PBEsol predicts that N2PU2(10-11) surface (No. 164) (5.8 Å thick film) has a DOS spin polarization near EF of 77.67 %.